Computed values

formula & space group & functional & ΔEf [eV/atom] \\
\hline
lead(II) zirconate & Pbam & r2SCAN meta-GGA & -2.71 \\